Computed values

Compound; Symmetry; System; Functional; Remark; Result
Bi2 Cd1 K4; No. 166; neutral Cd vacancy (VCd), 28-atom cell; DFT-HSE06; doubtful; calculated largest gap near EF 0.455 eV
La1 Mg10 Pd2; No. 69; -; BEEF-vdW; -; DOS within ~0.4 eV of EF 0.540 states/eV per atom
C3 Ta4 V2; No. 156; -; WC; -; DOS within ~0.4 eV of EF 0.425 states/eV per atom
Mo1 S3 W1; No. 6; -; DFT-r2SCAN; -; formation energy from the elements -0.7 eV atom⁻¹
Mo1 Pd12; No. 204; (001) slab, 3.7 Å film; DFT-PBEsol; -; electron work function 4.9 eV
Hf2In5; P4/mbm; -; DFT-r2SCAN; -; formation energy from the elements -0.3 eV atom⁻¹
Pd7 Sb2 Sn1; No. 69; Cd at the Sb position (CdSb), 1 in 6; DFT-r2SCAN; -; "unit-cell edge length a 5.692 Å; b lattice parameter 5.695 Å; c 22.09 Å; doped-site bond distance d_avg, averaged over the 8 nearest neighbours 2.747 Å; per-atom volume change ΔV/V0 -0.178 %"
ZrPt3S3Se5; Pm; Cl substituting for S (next to 2 Pt and 1 Zr), 1 in 6; rev-vdW-DF2; -; calculated occupied-unoccupied gap 0.000 eV
Re3Cl8F; P1; close pair; DFT-r2SCAN; doubtful: it includes the strain energy of another functional's geometry; pair interaction energy (negative = attractive) -0.361 eV
Mo2 Se4 Te2 Zr1; -; neutral Te vacancy (VTe) (next to 1 Mo and 2 Zr) in a sheet, 27-atom cell; DFT-PBEsol; doubtful; electron work function 4.9 eV
As4 Cd6 K3 P2 Rb3; No. 12; -; PET-OMat-S (machine-learned potential); -; average volume per atom 32 Å^3/atom
Al1 Cu14 Sn1; No. 38; -; DFT-HSE06; -; DOS within ~0.4 eV of EF 0.231 states/eV per atom